Computed values

r2SCAN ΔSCF on r2SCAN+rVV10 geometries gives a surface Ga atom (bonded to 4 N, and to Al of the adsorbate; 1.1 Å below the adsorbate-free surface's top heavy atom) beside reacted AlCl3 (split into AlCl2 (on Ga and N) and Cl (on Ga)) on clean GaN(10-10) surface (coverage 1.01 per nm²) (remark: its lab check passed, but had no case like this; other products may be lower) a Ga 2p3/2 chemical shift referenced to the substrate's own Ga 2p3/2 line of 0.23 eV, an initial-state Ga 2p3/2 chemical shift referenced to the substrate signal of 0.24 eV and a final-state (screening) contribution to the Ga 2p3/2 binding energy shift from the substrate line of -0.01 eV.